{"formula": "Rb2Li3I5", "sg": "C2/m", "xc": "HSE06", "calculated band gap Eg [eV]": 5.10}
{"formula": "Al2TaNbO8", "sg": "Immm", "xc": "MACE-MPA-0+D3(BJ) (machine-learned potential)", "modulus of rigidity (Hill average) [GPa]": 109.8, "Hill Young's modulus EH [GPa]": 280.8, "highest zone-center phonon frequency of the computed cell [cm⁻¹]": 812.3, "VRH Poisson's ratio": 0.279, "vL (polycrystal) [km s⁻¹]": 7.709, "aggregate shear-wave velocity VS [km s⁻¹]": 4.272}
{"formula": "Cd4SbAs3Br4", "sg": "Cm", "xc": "r2SCAN+D3(BJ)", "remark": "doubtful: it relaxed to a cell whose proportions differ from the given one's by over 8%", "aggregate shear-wave velocity VS [km s⁻¹]": 1.489, "ΘD (elastic) [K]": 156.9}
{"formula": "NaMg2InSeS3", "sg": "Cm", "xc": "GGA-PBEsol", "reciprocal of the direction-averaged inverse hole effective mass [m_0]": 0.793, "modulus of rigidity (Hill average) [GPa]": 12.42, "Hill Young's modulus EH [GPa]": 34.08, "highest zone-center phonon frequency of the computed cell [cm⁻¹]": 331.0, "energy of mixing ΔE_mix (reference states: NaMg2InSe4 and NaMg2InS4, both in space group I-42m) [meV atom⁻¹]": 1.699, "VRH Poisson's ratio": 0.372}
{"formula": "AgSbSn", "sg": "I4mm", "xc": "PET-MAD-S 1.6 (machine-learned potential)", "volume per atom [Å3/atom]": 24.3}
{"formula": "Tl2HSBr", "sg": "P21/m", "xc": "r²SCAN", "volume per atom [Å3/atom]": 27.2}
{"formula": "Ti6BSi2", "sg": "P-62m", "xc": "MACE-MPA-0 (machine-learned potential)", "formation energy per atom [eV atom⁻¹]": -0.66}
{"formula": "FrBiF6", "sg": "R-3", "xc": "r²SCAN", "calculated band gap Eg [eV]": 3.91}
{"formula": "NaLiCdSnTe4", "sg": "I-4", "xc": "PET-MAD-S 1.6+D3(BJ) (machine-learned potential)", "remark": "doubtful: the cell and its end members may not have kept one structure", "energy of mixing ΔE_mix (reference states: Na2CdSnTe4 and Li2CdSnTe4, both in space group I-4) [meV atom⁻¹]": -1.735}
{"formula": "ZrNi2In", "sg": "Fm-3m", "case": "lattice fixed to that of TiNi2In", "xc": "r²SCAN", "net magnetization [μB per atom]": 0.00}
{"formula": "Rb2CsKAg4S4", "sg": "C2/m", "xc": "PET-OMat-S (machine-learned potential)", "bulk modulus B0 [GPa]": 30}
{"formula": "Sn2Pb3S3Se2", "sg": "R-3m", "xc": "HISS", "calculated direct band gap [eV]": 0.447}
{"formula": "TiVAlN", "sg": "P-6m2", "xc": "MS-B86bl", "near-Fermi-level density of states (DOS, window half-width ≈ 0.2 eV) [states/eV per atom]": 0.640}
{"formula": "SrCa2SSe2", "sg": "Immm", "case": "(001) in-plane biaxial strain of -2.4%", "xc": "r2SCAN+D3(BJ)", "mean electronic dielectric constant ε∞": 4.886, "isotropically averaged refractive index n(λ → ∞)": 2.210}
{"formula": "Ba2LaAuO6", "sg": "Fm-3m", "xc": "AM05", "calculated band gap Eg [eV]": 1.90}
{"formula": "CuAu-ordered AISe", "xc": "HSE06", "calculated band gap Eg [eV]": 0.77, "lab value": "AgInSe2 (I-42d): band gap 1.18 eV"}